Compound; Functional; Result
P2_1/m hafnium trisulfide (001) with a R-3m Sr3P2O8(01-12) overlayer; r2SCAN+rVV10; "work of separation W_sep 0.37 J/m^2; shortest distance across the interface 3.07 Å; interface dipole -0.16 eV"
C2/m Nb2Se(001) with a P-62m palladium silicide (10-10) overlayer; r2SCAN+rVV10; "work of separation W_sep 1.64 J/m^2; shortest distance across the interface 2.57 Å; ΔΦ (film relative to the substrate) 1.11 eV"
CaHI (2L); r2SCAN+rVV10; "ideal work of separation 0.237 J/m^2; shear stiffness 15.8 GPa/nm; interlayer gap d_gap (nucleus to nucleus) 3.218 Å"
P4/nbm BaAl2Te4(100) with a R-3m Ba3P2O8(01-15) overlayer; r2SCAN+rVV10; "work of separation W_sep 0.46 J/m^2; shortest distance across the interface 2.60 Å; interface dipole -1.25 eV"